When Sc3MgNi4 in R-3m, no. 166 is calculated with r2SCAN, the shear modulus of elasticity is 47 GPa and the modulus of elasticity is 124 GPa.

When the (20-21) surface of Fe10Al6B in P-31m is calculated with r2SCAN (remark: perhaps lowered by a distortion), the γ_surf is 1.95 J/m².

When Sn2Sb2Se5 in P-3m1, no. 164 is calculated with optB86b-vdW, the E_form is -0.35 eV atom⁻¹. In experiments on Sn2Sb2Se5 (phase not stated), the formation enthalpy is -338.6 kJ/mol (298 K, EMF).

When DyTh3Pd12 in P4/mmm, no. 123 is calculated with r2SCAN (remark: 4f moments left out), the net magnetic moment μ is 0.00 μB/atom.

We ran an NMR calculation (GIPAW in r2SCAN-L, calibrated on measured shifts) on dolomite CaMg(CO3)2 (element: C) and found that its mean δ(¹³C) is 166.9 ppm.

We ran evGW0 on Ba3SrZn2W2O12 in R3m and found that its calculated band gap Eg is 5.04 eV.

We ran HSE06 on Ta2SbO6F in Imma and found that its calculated band gap Eg is 3.34 eV.

When TiVS3 in R-3, no. 148 is calculated with r2SCAN, the volume is 17.9 Å^3/atom.

When Sc4Se3S2 in C2/m, no. 12 is calculated with r2SCAN+rVV10, the net magnetic moment μ is 0.00 μB/atom.

We ran r2SCAN on CaCu5Ga7 in Imm2 and found that its volume is 14.8 Å^3/atom.

We ran HSE06+D3 on PbS2 in P-3m1, no. 164 and found that its calculated lowest direct bandgap is 1.01 eV, its calculated density is 6.58 g/cc and its energy relative to competing phases is 392 meV atom⁻¹.

When Sr4IrO6 in R-3c, no. 167 is calculated with Meep, on r2SCAN with the gap of HSE06, the WGP ER (λ = 248 nm) is 4.4 dB and the TM transmittance of the wire-grid polarizer at 248 nm is 82 %.

When Mg7In5 in Cmmm, no. 65 (spin-orbit: if heavy) is calculated with isotropic Eliashberg theory in r2SCAN, the isotropic Eliashberg Tc (r2SCAN, SOC-corrected where applicable) is 0.3 K.

When Pm3CO2 in C2/c, no. 15 is calculated with phonons alone in r2SCAN, at 300 K, the electronic mean free path ℓ at T = 300 K calculated with r²SCAN is 8.9 nm.

When the Pd3CdH(110) surface in Pm-3m, no. 221 is calculated with r2SCAN, the γ_surf is 1.38 J/m².

When Cu2InGaTe4 in I-42m, no. 121 is calculated with r2SCAN, the calculated density is 5.93 g/cc, the energy relative to competing phases is 5 meV atom⁻¹ and the cohesive energy Ec is 3.11 eV atom⁻¹.